First-principles data

At the r2SCAN+rVV10 level, Cs2AsGeH (P21/m, No. 11) shows an average Cs-site bond length (first coordination sphere) of 2.905 angstrom.
At the PBEsol level, Nb2Cs3S11 (C2/c, No. 15) shows an average Cs-site bond length (first coordination sphere) of 3.686 angstrom.